{"formula": "Na2AuBi", "sg": "Cmcm", "xc": "r2SCAN+rVV10", "root-mean-square displacement of Na along one axis at 298 K [Å]": 0.186, "root-mean-square displacement of Au along one axis at 298 K [Å]": 0.158, "root-mean-square displacement of Bi along one axis at 298 K [Å]": 0.128}
{"formula": "AuCN", "sg": "P6mm", "xc": "r2SCAN+rVV10", "root-mean-square displacement of Au along one axis at 298 K [Å]": 0.138, "root-mean-square displacement of C along one axis at 298 K [Å]": 0.137, "root-mean-square displacement of N along one axis at 298 K [Å]": 0.146}